At the r2SCAN+U level, Lu5Cu3O12 [Pc] shows a mass density of 8.42 g/cm^3 and an E_hull (compound itself excluded from the hull) of 74 meV atom⁻¹. According to r2SCAN, Fe3N3H2 [Cm] has a V/N of 10.1 A^3/atom. According to PBEsol+U+V (U and V by linear response), CuCr2O4 [I41/amd] (element: Cu) has a maximum atomic moment m_max within PBEsol+U+V of 2.49 Bohr magnetons. According to r2SCAN, GdInO2 [P4/nmm] has a mass density of 7.22 g/cm^3, an E_hull (compound itself excluded from the hull) of 301 meV atom⁻¹, a cohesive energy of 5.44 eV atom⁻¹ and a N(E_F) of 0.07 per eV per atom.